Task: estimate the hybrid DFT (HSE06) result for the O self-interstitial neighboring the O self-interstitial (O_{i}–O_{i}) in monoclinic HfO2 (charge +1, spin 1/2, about C1 symmetry, nucleus: O with 3 Hf at 2.05 to 2.11 Å and 1 O at 2.25 Å, 2.25 Å from the atom with the most spin).
Answer: integrated p spin density inside the atomic PAW sphere 0.099 electrons

Task: estimate the HSE06 on r2SCAN geometries result for F-43m InAs containing 6.6×10²⁰ cm⁻³ of Mg_In defects (3.7% of In sites) (periodic doping, neutral charge state, lattice vectors held at pristine r2SCAN+rVV10 values, SOC off) (remark: not checked against measurements).
Answer: band velocity at the Fermi surface normalized to the undoped band's (corrected for the dopant array's band folding) 0.98, fraction of spectral weight remaining in the unfolded band at the Fermi surface (FS) 99 %, relative Mg weight in the band's Fermi-surface states 0.4 % and host band weight on the substitution site before doping (at the Fermi surface) 1.0 %

Task: estimate the PBE0-D3(BJ)/SMD//B3LYP-D4 result for aqueous Si–N bond cleavage in Si(NH2)2F-NHSiH3 (Si3N4 cluster model) by H2O with the assistance of H2SO4 (associative reaction path, 1 M etchant as a preformed complex, 3 added explicit waters) (remark: this method missed its lab check; probably overstates the barrier, as another protonated group would leave first; ωB97M-V's Si-N barriers are far below those from measured etch rates).
Answer: Gibbs free energy barrier at 25 °C (largest rise from the reactants or any preceding minimum) 69.2 kJ/mol and log10 of the per-bond transition state theory rate in s⁻¹ at 25 °C with 1 M preformed etchant complex 0.7

Q: What does rev-vdW-DF2 give for the elementary step *SiH3OC(CH3)(CHC(CH3)(O)) → *acac + *SiH3 over RuSi(110) (CsCl-type, Ru/Si-terminated) (acac: acetylacetonate) (remark: this method missed its lab check; a lower, chelated state may have been missed; it probably has a faster way to split)?
A: The forward activation barrier from the adsorbed reactant is 0.86 eV.

Q: What does r2SCAN-D4/SMD//B3LYP-D4 with 12 explicit outer waters give for [Ru(C4H5O6)(H2O)4]²⁺(aq) ⇌ [Ru(C4H4O6)(H2O)4]⁺(aq) + H⁺(aq) (ligand, in any protonation state: L-tartrate) (remark: the same calculation in ωB97M-V/SMD missed its lab check; the method's mean absolute error on like measurements is 2.6 log units)?
A: The pKa value at 25 °C is -2.7.

Task: estimate the hybrid DFT (HSE06) result for substitutional Sc on the Si site (Sc_{Si}) in α-quartz SiO2 (charge +1, spin 1, about C1 symmetry, nucleus: Si with 4 O at 1.61 to 1.66 Å, 1.66 Å from the atom with the most spin) (remark: a lower, rearranged state exists; the isotropic part lacks core polarization).
Answer: A_iso(²⁹Si) 19.3 MHz and A_dip(²⁹Si) (A∥ = A_iso + 2A_dip) 0.59 MHz

Task: estimate the DFT (r2SCAN) result for an O atom (neighbours Ga at 1.88 Å (which has 4 O), Ga at 2.00 Å (3 O), Zn at 2.08 Å (4 O), Zn at 2.30 Å (4 O); 2.47 Å from the defect) at an O vacancy (charge 0; the missing O was bonded to 2 Ga and 2 Zn; nearest metals Ga at 1.5 Å, Zn at 1.8 Å, Zn at 1.9 Å, Ga at 2.4 Å and Zn at 3.5 Å) in InGaZnO4 (amorphous, quench rate = 3 K/ps) (remark: not checked against measurements; a learned potential made the glass; with the core hole its sign may differ).
Answer: initial-state chemical shift of the O 1s binding energy from its mean in the defect-free film 0.57 eV and initial-state O 1s core-level binding energy shift relative to the same atom in the defect-free structure 0.47 eV

Q: What does DFT (r2SCAN) give for N-doped Pca2₁ ZrO2 with N substituting on 3.12% of the anion sublattice and compensating O vacancies on 1.56% of O sites (monodomain (111) film under -2% biaxial epitaxial strain, Zr32O61N2 cell, long axis along 1, polarization (relative to fluorite) along 3) (remark: not checked against measurements)?
A: The d33,f (clamped film, out-of-plane) is -3.58 pm/V.

Q: What does ωB97M-V/C-PCM//B3LYP-D4 give for the aqueous cleavage of the Si-Cl bond of SiH3-Cl by water (3 further explicit waters, in pure water, associative path) (remark: this method missed its lab check; the change with temperature is unreliable)?
A: The common logarithm of the transition-state theory (TST) rate per bond per second in pure water at 80 °C is 8.4 and the common logarithm of the transition-state theory (TST) rate per bond per second in pure water at 160 °C is 8.1.

Task: estimate the LAK + Boltzmann transport with a constant relaxation time result for LaRh6Ge4 (lanthanum rhodium germanide) (P-6m2, #187) (geometry optimized at the r²SCAN level) (remark: the same calculation in r2SCAN missed its lab check on Hall coefficients for a constant mean free path).
Answer: ordinary low-field Hall coefficient R_H for B ∥ a at 295 K (negative for electrons) 3.82 ×10⁻¹⁰ m³/C, ordinary Hall resistivity per unit field ρ_H/B at 295 K for weak B along c (negative for electron-like conduction) -12.4 ×10⁻¹⁰ m³/C and ordinary Hall coefficient R_0 in the weak-field limit at 295 K, averaged over directions (negative for electron-like carriers) -1.58 ×10⁻¹⁰ m³/C

Q: What does DFT (r2SCAN) give for an O atom (bonded to 2 In and 1 Ga at 1.83 to 2.16 Å) in In-Ga-Zn oxide (amorphous, 1:1:2 metal atomic ratio) (no defects, quench #4) (remark: such values missed their lab check; a learned potential made the glass; the sign means little, as η is near 1)?
A: The nuclear quadrupole coupling constant C_Q of ¹⁷O is -4.29 MHz and the quadrupolar asymmetry is 0.92.

Task: estimate the ωB97M-V/SMD//B3LYP-D4 result for the aqueous cleavage of the B-N bond of B(OH)2-NHSiH3 (a cluster model of SiBN) by HF (3 further explicit waters, etchant at 1 mol/L, associative path) (remark: this method missed its lab check; the change with temperature is unreliable).
Answer: Gibbs free energy barrier at 80 °C (largest rise from the reactants or any preceding minimum) 81.4 kJ/mol and base-10 logarithm of the per-bond Eyring rate in s⁻¹ at 80 °C and an etchant concentration of 1 mol L⁻¹ 0.8

Q: What does DFT-PBEsol give for an SnS-type monolayer of SnSe (at +2% strain along the armchair axis with the other axis held, relaxed from a polar start) (remark: not checked against measurements)?
A: The lattice constant along the armchair direction is 4.321 Å, the lattice constant along the zigzag direction is 4.237 Å, the separation of the two outermost atomic planes is 2.69 Å, the polar metal displacement (armchair direction) is 0.159 Å, the in-plane 2D electric polarization is 152 pC/m and the Z_eff per metal atom over its polar displacement is 5.5 e.

Task: estimate the r2SCAN+rVV10 result for the etch step CHF3(g) → CHF2 (on 1 Ir) + F (on 1 Ir) (CHF3 breaking its C-F bond) on Ir (111) surface, no adsorbates (surface area of 1.02 nm² per cell) (remark: not checked against measurements; a structure isn't fully relaxed).
Answer: barrier height measured from the adsorbed state 1.91 eV, transition-state energy vs. reactants at infinite separation 1.63 eV, reverse barrier 1.81 eV and overall barrier (largest rise from any state to a later one) 1.91 eV

Task: estimate the DFT (r2SCAN) result for an oxygen divacancy (v_{O}–v_{O}) in θ-Al2O3 (C2/m, #12) (lowest-energy configuration for each charge state) (remark: not checked against measurements).
Answer: relaxation volume for q = +2, E_F at the VBM 1.6 Å³, relaxation volume of the defect with charge +2, electron chemical potential at the CBM 16.0 Å³, ∂E^f/∂ε_biax, (001) plane, tensile ε > 0, q = +2, E_F = VBM 33 meV/% and dE^f/dε under [100] uniaxial tension, charge state +2, E_F = E_V -6 meV/%

Q: What does r2SCAN+rVV10 give for an isolated slab with 3 metal-atom layers built from bulk P21/c Hf0.5Zr0.5O2 in the (010) orientation (Hf and Zr ordered on alternating planes, unpassivated) (remark: not checked against measurements; it may have no barrier to the lower form; only metastable)?
A: The specific surface energy (mean of both faces) is 2.38 J/m2, the ΔE vs. bulk monoclinic (P21/c) is 1317.1 meV per cation, the E − E_min (E_min: lowest energy found for this film) is 242 meV per cation and the absolute electrostatic potential energy difference between the vacuum regions on either side of the slab is 0.37 eV.

Task: estimate the r2SCAN-D4//ωB97X-D3(BJ) result for gaseous As(vinyl) (name: vinylarsenic) (remark: the singlet is spin-contaminated, so the true gap is probably about twice this).
Answer: E_el(S = 0) − E_el(S = 1) 0.27 eV

Q: What does LAK on r2SCAN geometries give for an O atom (bonded to 1 In and 2 Ga at 1.84 to 2.30 Å) in amorphous In-Ga oxide (In:Ga = 1:5) (defect-free, quenched sample 1) (remark: such values missed their lab check; a learned potential made the glass)?
A: The nuclear quadrupole coupling constant C_Q of ¹⁷O is 4.17 MHz.

Q: What does transition-state theory on optB88-vdW//r2SCAN+rVV10 give for the reaction EtOH → C2H5O* + H* (by C-H scission; EtOH = ethanol) on bare Cu(111) slab (0.88 nm² slab cell, gas phase at 10 Pa) (remark: r2SCAN+rVV10 missed its lab check on sticking probabilities; assumes that the H is carried off; with estimated vibrations)?
A: The common logarithm of the net per-site reaction rate in s⁻¹ at 150 °C, competition from other reactions ignored is -8.1, the common logarithm of the net per-site reaction rate in s⁻¹ at 250 °C, competition from other reactions ignored is -6.4, the common logarithm of the net per-site reaction rate in s⁻¹ at 350 °C, competition from other reactions ignored is -5.2 and the common logarithm of the net per-site reaction rate in s⁻¹ at 450 °C, competition from other reactions ignored is -4.3.

Q: What does optB86b-vdW on r2SCAN geometries give for Mo on Ti's site in TiN (Fm-3m) (remark: not checked against measurements)?
A: The solution energy of Mo relative to bulk Mo and bulk Ti is 3.03 eV.

Q: What does HISS give for a vacant O site near the interface of orthorhombic-phase Hf0.5Zr0.5O2(100) on amorphous SiO2 (0.3 Å into the orthorhombic Hf0.5Zr0.5O2 from interface 2, at a site bonded to 1 Hf + 1 Si + 1 Zr) (remark: one site in one model; the same calculation in HSE06 missed its lab check)?
A: The E(0/-1) − E_v, orthorhombic Hf0.5Zr0.5O2 is 5.80 eV and the E(-1/-2) − E_v, orthorhombic Hf0.5Zr0.5O2 is 6.24 eV.

Q: What does B2GP-PLYP-D3(BJ)//ωB97X-D3(BJ) give for the gas-phase ion-pair formation e⁻ + Ti(NEtMe)4 → Ti(NEtMe)3⁺ (rearranged) + NEtMe⁻ + e⁻ (remark: not checked against measurements)?
A: The thermochemical threshold at 0 K is 7.98 eV.

Q: What does DFT (r2SCAN) give for Al on N's site in a stack of monoclinic HfO2(010) between TiN(001) electrodes with 3.7 more O per nm² (2.4 Å from the electrode's outer plane at interface 1, at a site bonded to 5 Ti, 9.4×10¹³ per cm²) (remark: one site in one model; the defect moves or rebonds away from this site; includes a wider rearrangement of the stack; only its sign was checked against measurements)?
A: The change in the barrier to electrons at the gate electrode (positive when the effective work function goes up) is -0.04 eV.

Task: estimate the r2SCAN ΔSCF result for a Zn atom (with a share of the trapped electrons; neighbours O at 1.97, 1.98 and 2.47 Å; nearest metal In at 2.53 Å; 2.32 Å from the defect) at interstitial H (charge -1; as a hydroxyl; nearest metals Zn at 2.3 Å, In at 2.5 Å, In at 2.6 Å, In at 2.6 Å and In at 2.8 Å) in In-Ga-Zn oxide (amorphous, 4:1:1 metal atomic ratio) (remark: not checked against measurements; a learned potential made the glass; it may ionize in a larger cell; metals trap two of the electrons, and in HSE06 such forms are almost never as stable as charge +1; without the cell's charged background, about 0.2 eV higher per unit of positive charge).
Answer: zinc 2p core-level binding energy minus its mean value in the film without defects 0.01 eV